gas-phase dissociative ionization e⁻ + SnH3(OSiMe3) → SnH3 + OSiMe3⁺ (rearranged) + 2 e⁻; ωB97M-V//ωB97X-D3(BJ) (remark: not checked against measurements); 0 K thermochemical threshold energy 9.97 eV
the gas-phase ion-pair formation e⁻ + Mo(O2CH)3 → Mo(O2CH)2⁺ + O2CH⁻ + e⁻; PBE0-D3(BJ)//ωB97X-D3(BJ) (remark: not checked against measurements); 0 K thermochemical threshold energy 8.53 eV
gas-phase dissociative electron attachment e⁻ + BMe2(NH2) → BMe(NH2)⁻ + CH3; CCSD(T)//ωB97X-D3(BJ) (remark: not checked against measurements); 0 K thermochemical threshold energy 4.30 eV
gas-phase ion-pair formation e⁻ + ZnH(NEtMe) → ZnH⁻ + NEtMe⁺ (rearranged) + e⁻; CCSD(T)//ωB97X-D3(BJ) (remark: not checked against measurements); 0 K thermochemical threshold energy 7.63 eV
gas-phase DEA reaction CH3CHF + e⁻ → CH3CH⁻ + F, parent molecule: 1-fluoroethyl radical; ωB97M-V//ωB97X-D3(BJ) (remark: not checked against measurements); 0 K thermochemical threshold energy 4.88 eV
the gas-phase dissociative electron attachment e⁻ + GeMe(SiH3) → Ge(SiH3)⁻ + CH3; r2SCAN-D4//ωB97X-D3(BJ) (remark: not checked against measurements); 0 K thermochemical threshold energy 0.63 eV
gas-phase ion-pair formation e⁻ + MoCp2Cl2 → MoCpCl2⁺ + Cp⁻ + e⁻; r2SCAN-D4//ωB97X-D3(BJ) (remark: not checked against measurements); 0 K thermochemical threshold energy 7.76 eV
dissociative electron attachment to gas-phase AgCl(NH3) giving Ag(NH3)⁻ (a weakly bound complex of fragments) + Cl; CCSD(T)//ωB97X-D3(BJ) (remark: not checked against measurements); 0 K thermochemical threshold energy 2.92 eV